Computed values

With r2SCAN, we obtain for ScVN in P4/nmm a bulk modulus B_0 of 181 GPa. Calculations on Sr3Nb2O7 in I4/mmm with r2SCAN yield an elongation of the equilibrium crystal habit of 1, an ECS flatness of 1.15, a fraction of the Wulff shape covered by the predominant {hkl} family of 29 %, a Wulff-shape surface energy Σγ_hkl A_hkl/ΣA_hkl of 1.05 J/m2, an energy of formation of a 5 nm nanocrystal of -2.951 eV atom⁻¹ and an ECS sphericity of 0.92. With r2SCAN, we obtain for KNiP in P4/nmm a formation energy of -0.51 eV atom⁻¹. Calculations on W5Re2Ge2 in I4/mmm with r2SCAN yield a density ρ of 17.33 g/cm^3, a cohesive energy (E_coh) of 6.90 eV atom⁻¹ and a N(E_F) of 0.326 per eV per atom. Calculations on the (010) surface of NaLi4CuCo3Si3O12 in Pc (on: cation) with r²SCAN+U yield an O adsorption energy at a metal or metalloid cation site of 2.08 eV. With r2SCAN, we obtain for Cu5AlS4 in I-4 a rigidity modulus of 12 GPa and a modulus of elasticity of 32 GPa. Calculations on YAlTe3 in Cmc21 with HSE06+D3 yield a total magnetic moment per atom of 0.00 μ_B/atom. Calculations on Ti3P2SI in P3m1 with r²SCAN+D4 yield a cell volume per atom of 18.9 Å³/atom.